Computed values

| Formula | System | Theory | Remark | Wiberg bond order from Fe to the ligand's phenolic O | Lowest Wiberg index between iron and an aqua ligand | Highest WBI among the Fe–H2O bonds |
|---|---|---|---|---|---|---|
| Fe(C6H5O)(H2O)5²⁺ (aq) | octahedral, sextet, ligand bound by 1 phenolic O; ligand, in any protonation state: phenolate | ωB97M-V/SMD//B3LYP-D4 with no outer waters | a ligand is largely a radical, so the oxidation state is only formal | 0.60 | 0.17 | 0.19 |